Simulation summary

Calculations on O3 adsorbed on Rh(111) precovered with 3.0 PF3 per nm² (1.01 nm² cell) with rev-vdW-DF2 (remark: an adsorbed state may be short-lived; only a state on top of the layer, and a chemisorbed one may have been missed; it may split as it lands) yield a net QTAIM charge on the adsorbate of -0.12 e, a ΔΦ$_{ads}$ of 0.40 eV and a highest harmonic vibrational frequency of the adsorbate of 1118 1/cm.

With rev-vdW-DF2, we obtain for HCOOH adsorbed on Ir(111) precovered with 1.2 (EtCp) per nm² (1.61 nm² cell) a net QTAIM charge on the adsorbate of -0.04 e, a ΔΦ$_{ads}$ of -0.23 eV and a highest harmonic vibrational frequency of the adsorbate of 2972 1/cm.